Computed values

Within DFT-r2SCAN, Co at the Pt position (4-fold site) in orthorhombic Sr2MnPt3Si4 (#21) (1 out of 9) (remark: doubtful) is found to have a substitution energy E_sub of 1.81 eV. Within DFT-PBEsol, the (100) surface of orthorhombic AuAl (#62) (9.3 Å thick film) is found to have a surface energy per unit area of 1.33 J m⁻².